DFT results

r²SCAN gives GaSc4AsTe2 (space group P2/m) a L* (CIELAB colour) of 66, a CIELAB a* of 2, a CIE 1976 b* coordinate of -4 and a C* value in CIELAB color space of 4.

r²SCAN gives the Ca-Pd-Au compound Ca3Pd2Au (space group Cmmm) a L* (CIELAB colour) of 85, a CIELAB a* of 2, a CIE 1976 b* coordinate of 13 and a C* value in CIELAB color space of 13.

r²SCAN predicts that the Zr-Co-Au-Al compound Zr3Co2AuAl3 (space group P-62m) has a L* (CIELAB colour) of 81, a CIELAB a* of 0.00, a CIE 1976 b* coordinate of 2 and a C* value in CIELAB color space of 2.

r²SCAN predicts that the Ag-Ga-Al compound Ag2Ga5Al5 (space group C2/m) has a L* (CIELAB colour) of 95, a CIELAB a* of 0.00, a CIE 1976 b* coordinate of 0.00 and a C* value in CIELAB color space of 0.00.

r²SCAN predicts that the Ta-V-Ir compound TaV5Ir2 (space group P-4m2) has a L* (CIELAB colour) of 85, a CIELAB a* of -1, a CIE 1976 b* coordinate of 3 and a C* value in CIELAB color space of 3.

r²SCAN gives IrPtSn2 (space group P-3m1) a L* (CIELAB colour) of 79, a CIELAB a* of 0.00, a CIE 1976 b* coordinate of 8 and a C* value in CIELAB color space of 8.

r2SCAN+rVV10 predicts that the Na-Ti-Bi compound NaTi3Bi5 (space group P6/mmm) has a L* (CIELAB colour) of 72, a CIELAB a* of -2, a CIE 1976 b* coordinate of 0.00 and a C* value in CIELAB color space of 2.

r²SCAN gives the Eu-Ag-In compound EuAg5In (space group Pnma) a L* (CIELAB colour) of 86, a CIELAB a* of 2, a CIE 1976 b* coordinate of 2 and a C* value in CIELAB color space of 3.

r²SCAN gives the Ca-Pt-Zn compound CaPtZn (space group Cmcm) a L* (CIELAB colour) of 81, a CIELAB a* of 3, a CIE 1976 b* coordinate of 8 and a C* value in CIELAB color space of 9.

r²SCAN predicts that the Mg-Ag-In compound MgAg2In2 (space group P-3m1) has a L* (CIELAB colour) of 87, a CIELAB a* of -3, a CIE 1976 b* coordinate of -3 and a C* value in CIELAB color space of 4.

r²SCAN gives the lanthanum yttrium magnesium carbide La2YMgC (space group P4/mmm) a L* (CIELAB colour) of 76, a CIELAB a* of 1, a CIE 1976 b* coordinate of -1 and a C* value in CIELAB color space of 1.

r²SCAN gives the Mg-Rh-Zn compound MgRhZn2 (space group I4/mmm) a L* (CIELAB colour) of 73, a CIELAB a* of 8, a CIE 1976 b* coordinate of 1 and a C* value in CIELAB color space of 8.

r2SCAN+U+rVV10 predicts that the copper nickel fluoride CuNiF2 (space group R-3m) has a L* (CIELAB colour) of 63, a CIELAB a* of 5, a CIE 1976 b* coordinate of -1 and a C* value in CIELAB color space of 5.

r²SCAN predicts that Ca4SiP (space group P4/mmm) has a L* (CIELAB colour) of 61, a CIELAB a* of -1, a CIE 1976 b* coordinate of -2 and a C* value in CIELAB color space of 3.

r²SCAN gives the Ca-Au compound CaAu7 (space group Fm-3m) a L* (CIELAB colour) of 86, a CIELAB a* of 3, a CIE 1976 b* coordinate of 9 and a C* value in CIELAB color space of 9.

r²SCAN predicts that the chromium manganese cobalt silicide CrMnCoSi (space group F-43m) has a L* (CIELAB colour) of 78, a CIELAB a* of -3, a CIE 1976 b* coordinate of -3 and a C* value in CIELAB color space of 4.

r²SCAN predicts that Co2Nd2SiC (space group Immm) has a L* (CIELAB colour) of 77, a CIELAB a* of -3, a CIE 1976 b* coordinate of 8 and a C* value in CIELAB color space of 9.

r²SCAN predicts that Ru2Y2B2C (space group C2/m) has a L* (CIELAB colour) of 73, a CIELAB a* of 0.00, a CIE 1976 b* coordinate of 3 and a C* value in CIELAB color space of 3.

r²SCAN predicts that the strontium indium germanide Sr3In9Ge2 (space group Immm) has a L* (CIELAB colour) of 83, a CIELAB a* of 1, a CIE 1976 b* coordinate of -3 and a C* value in CIELAB color space of 3.

r²SCAN gives the Sc-Cu-Ga compound Sc5Cu2Ga5 (space group C2/m) a L* (CIELAB colour) of 78, a CIELAB a* of 0.00, a CIE 1976 b* coordinate of 0.00 and a C* value in CIELAB color space of 1.

r²SCAN predicts that the nickel platinum antimonide Ni2PtSb6 (space group P-31m) has a L* (CIELAB colour) of 86, a CIELAB a* of -2, a CIE 1976 b* coordinate of -1 and a C* value in CIELAB color space of 2.

r²SCAN predicts that the La-Co-Al compound LaCo2Al9 (space group P6/mmm) has a L* (CIELAB colour) of 82, a CIELAB a* of 1, a CIE 1976 b* coordinate of 8 and a C* value in CIELAB color space of 8.

r²SCAN gives La3Au4Sn2 (space group C2/m) a L* (CIELAB colour) of 76, a CIELAB a* of 1, a CIE 1976 b* coordinate of 7 and a C* value in CIELAB color space of 7.

r²SCAN gives YRuGa (space group Pnma) a L* (CIELAB colour) of 77, a CIELAB a* of 4, a CIE 1976 b* coordinate of 1 and a C* value in CIELAB color space of 5.

r²SCAN predicts that the zirconium boride Zr2B (space group R3m) has a L* (CIELAB colour) of 78, a CIELAB a* of 5, a CIE 1976 b* coordinate of 2 and a C* value in CIELAB color space of 5.

r²SCAN gives Sc2MgRh5Si2 (space group P4/mbm) a L* (CIELAB colour) of 77, a CIELAB a* of 3, a CIE 1976 b* coordinate of 11 and a C* value in CIELAB color space of 11.

r²SCAN predicts that the Mg-Ag-Zn compound MgAg3Zn2 (space group P4/mmm) has a L* (CIELAB colour) of 82, a CIELAB a* of 12, a CIE 1976 b* coordinate of -1 and a C* value in CIELAB color space of 12.

r²SCAN gives the Y-Au-Zn compound YAuZn4 (space group Cmcm) a L* (CIELAB colour) of 84, a CIELAB a* of 2, a CIE 1976 b* coordinate of 5 and a C* value in CIELAB color space of 5.

r²SCAN gives the cobalt ruthenium gallium silicide CoRuGaSi (space group F-43m) a L* (CIELAB colour) of 74, a CIELAB a* of 1, a CIE 1976 b* coordinate of 0.00 and a C* value in CIELAB color space of 1.

r²SCAN predicts that the V-In compound V2In (space group I4/mmm) has a L* (CIELAB colour) of 79, a CIELAB a* of 1, a CIE 1976 b* coordinate of -1 and a C* value in CIELAB color space of 1.

r²SCAN gives Fe2Mn2Ti2GeSi (space group P-4m2) a L* (CIELAB colour) of 77, a CIELAB a* of 1, a CIE 1976 b* coordinate of 4 and a C* value in CIELAB color space of 4.

r²SCAN gives the yttrium magnesium iridium silicide Y2MgIr3Si4 (space group P-4m2) a L* (CIELAB colour) of 75, a CIELAB a* of 2, a CIE 1976 b* coordinate of 11 and a C* value in CIELAB color space of 11.